Computed values

When YPtF7 (yttrium platinum fluoride) [P21/c, monoclinic] is calculated with DFT-r2SCAN, the occupation n_4d per Y atom is 0.9, the occupied Y 4d band center relative to the valence band maximum is -3.97 eV, the occupation n_5d per Pt atom is 7.3, the occupied Pt 5d band center relative to the valence band maximum is -3.22 eV, the occupation n_2p per F atom is 5.5 and the occupied F 2p band center relative to the valence band maximum is -3.36 eV.

When CaH4C4O6 [C2221, orthorhombic] is calculated with DFT-r2SCAN, the occupation n_1s per H atom is 0.5, the occupied H 1s band center relative to the valence band maximum is -5.60 eV, the occupation n_2p per C atom is 2.2, the occupied C 2p band center relative to the valence band maximum is -5.56 eV, the occupation n_2p per O atom is 4.8 and the occupied O 2p band center relative to the valence band maximum is -3.06 eV.

When Ca5Si3 [I4/mcm] is calculated with DFT-r2SCAN, the occupation n_3p per Si atom is 4.2 and the EF-referenced center of mass of the occupied Si 3p partial DOS is -1.39 eV.

When C24H20O4PRe [I-4, tetragonal] is calculated with r²SCAN+rVV10, the occupation n_5d per Re atom is 3.9, the occupied Re 5d band center relative to the valence band maximum is -3.88 eV, the occupation n_1s per H atom is 0.7, the occupied H 1s band center relative to the valence band maximum is -4.86 eV, the occupation n_2p per C atom is 2.9 and the occupied C 2p band center relative to the valence band maximum is -3.78 eV.

We ran DFT-r2SCAN on K4V2O5Se2 [C2/m] and found that its occupation n_4p per Se atom is 4.9 and its occupied Se 4p band center relative to the valence band maximum is -1.26 eV.

When LaMnNi2 intermetallic [R-3m, rhombohedral] is calculated with DFT-r2SCAN, the occupation n_3d per Ni atom is 8.9 and the EF-referenced center of mass of the occupied Ni 3d partial DOS is -1.86 eV.

We ran DFT-r2SCAN on LaSc2Zn3 intermetallic [P4/mmm, tetragonal] and found that its occupation n_5d per La atom is 2.8, its EF-referenced center of mass of the occupied La 5d partial DOS is -1.59 eV, its occupation n_4f per La atom is 0.2, its EF-referenced center of mass of the occupied La 4f partial DOS is -0.93 eV, its occupation n_3d per Sc atom is 2.1 and its EF-referenced center of mass of the occupied Sc 3d partial DOS is -1.50 eV.

We ran r²SCAN+U on Ra2LuPuO6 [Fm-3m] and found that its occupation n_5f per Pu atom is 4.6, its occupied Pu 5f band center relative to the valence band maximum is -1.58 eV, its occupation n_2p per O atom is 4.9 and its occupied O 2p band center relative to the valence band maximum is -2.01 eV.

When Na3LiU2Se6 (sodium lithium uranium selenide) [C2/m, monoclinic] is calculated with r²SCAN+rVV10, the occupation n_6d per U atom is 2.4, the occupation n_5f per U atom is 2.9, the EF-referenced center of mass of the occupied U 5f partial DOS is -1.07 eV, the occupation n_4p per Se atom is 4.7 and the EF-referenced center of mass of the occupied Se 4p partial DOS is -2.78 eV.

When Ti4Mn2In5 intermetallic [P2/m, monoclinic] is calculated with DFT-r2SCAN, the occupation n_3d per Ti atom is 3.0, the EF-referenced center of mass of the occupied Ti 3d partial DOS is -1.59 eV, the occupation n_3d per Mn atom is 5.7, the EF-referenced center of mass of the occupied Mn 3d partial DOS is -2.58 eV, the occupation n_5s per In atom is 1.1 and the EF-referenced center of mass of the occupied In 5s partial DOS is -5.97 eV.

When La2TiVO6 (lanthanum titanium vanadium oxide) [P21/c, monoclinic] is calculated with r²SCAN+U, the occupation n_5d per La atom is 1.1, the occupied La 5d band center relative to the valence band maximum is -5.32 eV, the occupation n_4f per La atom is 0.2, the occupied La 4f band center relative to the valence band maximum is -4.21 eV, the occupation n_3d per Ti atom is 1.9 and the occupied Ti 3d band center relative to the valence band maximum is -5.59 eV.

We ran r²SCAN+rVV10 on Ta3SBr6Cl [P3m1, trigonal] and found that its occupation n_5d per Ta atom is 3.8, its occupied Ta 5d band center relative to the valence band maximum is -2.77 eV, its occupation n_3p per S atom is 4.3, its occupied S 3p band center relative to the valence band maximum is -3.50 eV, its occupation n_4p per Br atom is 5.2 and its occupied Br 4p band center relative to the valence band maximum is -3.92 eV.